DFT results

1. Ga6P2AsSb3 [P3m1]: PET-MAD-S 1.6 (machine-learned potential) mean atomic volume 24.9 Å^3/atom
2. Hf3TaPd2 [P4mm, tetragonal]: PET-OMat-S (machine-learned potential) elastic stiffness c44 66.04 GPa, Voigt-Reuss-Hill Poisson ratio ν_VRH 0.355, polycrystalline longitudinal sound velocity 3.872 km/s, isotropic aggregate V_S 1.837 km/s, elastic Debye temperature θ_D 230.3 K